Calculated properties

When a Ni dopant on a Zn site (NiZn) in ordered ZnSe0.25S0.75 (P-43m) (chemically ordered alloy, elemental reservoirs (Δμ_i = 0 for all species)) is calculated with HSE06 (remark: a hybrid suits this metal reservoir poorly; not checked against measurements), the defect formation enthalpy with the Fermi energy at midgap is 0.76 eV, the q minimizing the formation energy E_f(q) at E_F = E_g/2 above the VBM is 0.00 e, the formation energy at the VBM for charge state 0 is 0.76 eV and the formation energy at the VBM for charge state -1 is 2.89 eV. We ran HSE06 on Ar in an interstitial position (Ar_{i}) in rhombohedral antimony(III) telluride (μ_i = μ_i(pure element) for every species) (remark: an unsure finite-size correction; a lower state may be missing; not checked against measurements) and found that its defect formation enthalpy with the Fermi energy at midgap is 2.27 eV, its q minimizing the formation energy E_f(q) at E_F = E_g/2 above the VBM is 0.00 e and its formation energy at the VBM for charge state 0 is 2.27 eV. When Ni in an interstitial position (Ni_{i}) in rhombohedral yttrium oxyfluoride (μ_i = μ_i(pure element) for every species) is calculated with rev-vdW-DF2 with HSE06 band edges (remark: a lower state may be missing; not checked against measurements), the defect formation enthalpy with the Fermi energy at midgap is 3.86 eV and the q minimizing the formation energy E_f(q) at E_F = E_g/2 above the VBM is 1 e. We ran HSE06 on Al-site Bi in In$_{3}$AlAs$_{4}$ (P-43m, cubic) (chemically ordered alloy, elemental reservoirs (Δμ$_{i}$ = 0 for all species)) (remark: not checked against measurements) and found that its defect formation enthalpy with the Fermi energy at midgap is 2.32 eV, its q minimizing the formation energy E_f(q) at E_F = E_g/2 above the VBM is 1 e, its formation energy at the VBM for charge state +2 is 1.55 eV, its formation energy at the VBM for charge state +1 is 1.80 eV and its formation energy at the VBM for charge state 0 is 2.50 eV. When a Co dopant on an Al site (CoAl) in ordered AlSb0.75As0.25 (P-43m) (chemically ordered alloy, elemental reservoirs (Δμ_i = 0 for all species)) is calculated with rev-vdW-DF2 with HSE06 band edges (remark: not checked against measurements), the defect formation enthalpy with the Fermi energy at midgap is 2.06 eV and the q minimizing the formation energy E_f(q) at E_F = E_g/2 above the VBM is -1 e. When a Rh dopant on a Ti site (RhTi) in rhombohedral BTO (R3m) (μ_i = μ_i(pure element) for every species) is calculated with rev-vdW-DF2 with HSE06 band edges (remark: not checked against measurements), the defect formation enthalpy with the Fermi energy at midgap is 7.42 eV and the q minimizing the formation energy E_f(q) at E_F = E_g/2 above the VBM is -1 e. When Mg on Ge's site in Ge4SeS3 (P-1) (an ordered alloy, on the 2i site with 3 S neighbours at a mean 2.44 Å, with the pure elements as reservoirs) is calculated with r2SCAN+rVV10 with HSE06 band edges (remark: not checked against measurements), the defect formation enthalpy with the Fermi energy at midgap is -1.97 eV and the q minimizing the formation energy E_f(q) at E_F = E_g/2 above the VBM is 0.00 e. We ran r2SCAN+rVV10 with HSE06 band edges on a Si dopant on a S site (SiS) in ordered GeSe0.75S0.25 (P-1) (chemically ordered alloy, elemental reservoirs (Δμ_i = 0 for all species)) (remark: not checked against measurements) and found that its defect formation enthalpy with the Fermi energy at midgap is 2.33 eV and its q minimizing the formation energy E_f(q) at E_F = E_g/2 above the VBM is -2 e. We ran HSE06 on C on Bi's site in BiSbTe3 (P2/m) (an ordered alloy, with the pure elements as reservoirs) (remark: an unsure finite-size correction; not checked against measurements) and found that its defect formation enthalpy with the Fermi energy at midgap is 4.66 eV, its q minimizing the formation energy E_f(q) at E_F = E_g/2 above the VBM is 0.00 e, its formation energy at the VBM for charge state +1 is 4.35 eV, its formation energy at the VBM for charge state 0 is 4.66 eV and its formation energy at the VBM for charge state -1 is 5.19 eV. We ran HSE06 on interstitial Ag in wurtzite CdSe (P63mc) (with the pure elements as reservoirs) (remark: a lower state may be missing; not checked against measurements) and found that its defect formation enthalpy with the Fermi energy at midgap is 0.54 eV, its q minimizing the formation energy E_f(q) at E_F = E_g/2 above the VBM is 1 e and its formation energy at the VBM for charge state +1 is -0.25 eV. We ran HSE06 on P in an interstitial position (P_{i}) in ferroelectric lithium tantalate (R3c) (μ_i = μ_i(pure element) for every species) (remark: a lower state may be missing; an unsure finite-size correction; not checked against measurements) and found that its defect formation enthalpy with the Fermi energy at midgap is -1.55 eV. We ran rev-vdW-DF2 with HSE06 band edges on a Re dopant on a Ti site (ReTi) in tetragonal perovskite PTO (μ_i = μ_i(pure element) for every species) (remark: not checked against measurements) and found that its defect formation enthalpy with the Fermi energy at midgap is 5.66 eV and its q minimizing the formation energy E_f(q) at E_F = E_g/2 above the VBM is 2 e. When Ir on Mg's site in MgZnO2 (Pmc21) (an ordered alloy, with the pure elements as reservoirs) is calculated with rev-vdW-DF2 with HSE06 band edges (remark: not checked against measurements), the defect formation enthalpy with the Fermi energy at midgap is 7.57 eV and the q minimizing the formation energy E_f(q) at E_F = E_g/2 above the VBM is 1 e. We ran r2SCAN with HSE06 band edges on Pt on Be's site in wurtzite BeO (P63mc) (with the pure elements as reservoirs) (remark: not converged with the cell's size; not checked against measurements) and found that its defect formation enthalpy with the Fermi energy at midgap is 11.09 eV and its q minimizing the formation energy E_f(q) at E_F = E_g/2 above the VBM is -1 e. When a B dopant on a Sb site (BSb) in ordered AlSb0.125As0.875 (F-43m) (chemically ordered alloy, elemental reservoirs (Δμ_i = 0 for all species)) is calculated with HSE06 (remark: not checked against measurements), the defect formation enthalpy with the Fermi energy at midgap is 2.29 eV, the q minimizing the formation energy E_f(q) at E_F = E_g/2 above the VBM is -2 e, the formation energy at the VBM for charge state 0 is 3.21 eV, the formation energy at the VBM for charge state -1 is 3.34 eV and the formation energy at the VBM for charge state -2 is 3.95 eV. When a Na dopant on a Mg site (NaMg) in ordered Mg0.25Zn0.75Se (P-43m) (chemically ordered alloy, elemental reservoirs (Δμ_i = 0 for all species)) is calculated with rev-vdW-DF2 with HSE06 band edges (remark: not checked against measurements), the defect formation enthalpy with the Fermi energy at midgap is 1.62 eV and the q minimizing the formation energy E_f(q) at E_F = E_g/2 above the VBM is -1 e. We ran r2SCAN with HSE06 band edges on a Cd dopant on an Al site (CdAl) in ordered Ga0.75Al0.25P (P-43m) (chemically ordered alloy, elemental reservoirs (Δμ_i = 0 for all species)) (remark: not checked against measurements) and found that its defect formation enthalpy with the Fermi energy at midgap is 1.57 eV and its q minimizing the formation energy E_f(q) at E_F = E_g/2 above the VBM is -1 e. When a Na dopant on a Zn site (NaZn) in zinc-blende ZnS (F-43m) (μ_i = μ_i(pure element) for every species) is calculated with r2SCAN with HSE06 band edges (remark: not checked against measurements), the defect formation enthalpy with the Fermi energy at midgap is 0.43 eV and the q minimizing the formation energy E_f(q) at E_F = E_g/2 above the VBM is -1 e. When an Ir dopant on a Cd site (IrCd) in zinc-blende cadmium sulphide (F-43m) (μ_i = μ_i(pure element) for every species) is calculated with HSE06 (remark: a hybrid suits this metal reservoir poorly; not checked against measurements), the defect formation enthalpy with the Fermi energy at midgap is 3.12 eV, the q minimizing the formation energy E_f(q) at E_F = E_g/2 above the VBM is 0.00 e, the formation energy at the VBM for charge state +3 is 1.57 eV, the formation energy at the VBM for charge state +2 is 1.61 eV, the formation energy at the VBM for charge state +1 is 2.13 eV and the formation energy at the VBM for charge state 0 is 3.12 eV. We ran r2SCAN with HSE06 band edges on interstitial Co in Pb2ZrTiO6 (R3m) (with the pure elements as reservoirs) (remark: a lower state may be missing; not checked against measurements) and found that its defect formation enthalpy with the Fermi energy at midgap is 1.01 eV and its q minimizing the formation energy E_f(q) at E_F = E_g/2 above the VBM is 2 e. We ran rev-vdW-DF2 with HSE06 band edges on a Mg dopant on a Bi site (MgBi) in rhombohedral bismuth(III) selenide (μ_i = μ_i(pure element) for every species) (remark: not checked against measurements) and found that its defect formation enthalpy with the Fermi energy at midgap is -1.34 eV and its q minimizing the formation energy E_f(q) at E_F = E_g/2 above the VBM is -1 e. When interstitial Fe in ZnTe (F-43m) (with the pure elements as reservoirs) is calculated with r2SCAN+rVV10 with HSE06 band edges (remark: a lower state may be missing; not checked against measurements), the defect formation enthalpy with the Fermi energy at midgap is 2.44 eV and the q minimizing the formation energy E_f(q) at E_F = E_g/2 above the VBM is 1 e. We ran r2SCAN with HSE06 band edges on K in an interstitial position (K_{i}) in YAl3N4 (yttrium aluminum nitride) (Cm) (chemically ordered alloy, elemental reservoirs (Δμ_i = 0 for all species)) (remark: a lower state may be missing; not converged with the cell's size; not checked against measurements) and found that its defect formation enthalpy with the Fermi energy at midgap is 2.98 eV and its q minimizing the formation energy E_f(q) at E_F = E_g/2 above the VBM is 1 e. We ran r2SCAN+rVV10 with HSE06 band edges on a Ca dopant on a Ga site (CaGa) in ordered Ga0.5Al0.5Sb (P-4m2) (chemically ordered alloy, elemental reservoirs (Δμ_i = 0 for all species)) (remark: not checked against measurements) and found that its defect formation enthalpy with the Fermi energy at midgap is 0.05 eV and its q minimizing the formation energy E_f(q) at E_F = E_g/2 above the VBM is -1 e. We ran HSE06 on a H dopant on a Te site (HTe) in cubic cadmium telluride (μ_i = μ_i(pure element) for every species) (remark: not checked against measurements) and found that its defect formation enthalpy with the Fermi energy at midgap is 2.35 eV, its q minimizing the formation energy E_f(q) at E_F = E_g/2 above the VBM is 1 e, its formation energy at the VBM for charge state +1 is 1.56 eV and its formation energy at the VBM for charge state -1 is 4.32 eV. We ran r2SCAN with HSE06 band edges on a Pb dopant on a La site (PbLa) in cubic lanthana (Ia-3) (8a site, 6-fold coordinated by O, average neighbour distance 2.45 Å, with elemental reservoirs) (remark: not checked against measurements) and found that its defect formation enthalpy with the Fermi energy at midgap is 6.54 eV and its q minimizing the formation energy E_f(q) at E_F = E_g/2 above the VBM is -1 e. We ran r2SCAN with HSE06 band edges on interstitial Co in Dy2O3 (Ia-3) (with the pure elements as reservoirs) (remark: a lower state may be missing; the guest's 4f shell is frozen; not checked against measurements) and found that its defect formation enthalpy with the Fermi energy at midgap is 1.99 eV and its q minimizing the formation energy E_f(q) at E_F = E_g/2 above the VBM is 1 e. When Li in an interstitial position (Li_{i}) in ordered Mg0.5Zn0.5Se (P-4m2) (chemically ordered alloy, elemental reservoirs (Δμ_i = 0 for all species)) is calculated with r2SCAN+rVV10 with HSE06 band edges (remark: a lower state may be missing; not checked against measurements), the defect formation enthalpy with the Fermi energy at midgap is -1.25 eV and the q minimizing the formation energy E_f(q) at E_F = E_g/2 above the VBM is 1 e. We ran r2SCAN with HSE06 band edges on a Cu dopant on a Nb site (CuNb) in B-niobium(V) oxide (C2/c) (μ_i = μ_i(pure element) for every species) (remark: not checked against measurements) and found that its defect formation enthalpy with the Fermi energy at midgap is 10.09 eV and its q minimizing the formation energy E_f(q) at E_F = E_g/2 above the VBM is -2 e. When Sb on Te's site in rhombohedral Bi2Te3 (R-3m) (on the 6c site with 3 Bi + 2 Te neighbours at a mean 3.36 Å, with the pure elements as reservoirs) is calculated with r2SCAN+rVV10 with HSE06 band edges (remark: not checked against measurements), the defect formation enthalpy with the Fermi energy at midgap is 0.75 eV and the q minimizing the formation energy E_f(q) at E_F = E_g/2 above the VBM is -1 e. When Ru in an interstitial position (Ru_{i}) in ordered Ga0.875Al0.125As (F-43m) (chemically ordered alloy, elemental reservoirs (Δμ_i = 0 for all species)) is calculated with r2SCAN with HSE06 band edges (remark: a lower state may be missing; not checked against measurements), the defect formation enthalpy with the Fermi energy at midgap is 2.72 eV and the q minimizing the formation energy E_f(q) at E_F = E_g/2 above the VBM is 0.00 e. When Pd in an interstitial position (Pd_{i}) in normal spinel magnesium aluminum oxide (μ_i = μ_i(pure element) for every species) is calculated with r2SCAN with HSE06 band edges (remark: a lower state may be missing; not checked against measurements), the defect formation enthalpy with the Fermi energy at midgap is 7.21 eV and the q minimizing the formation energy E_f(q) at E_F = E_g/2 above the VBM is 1 e.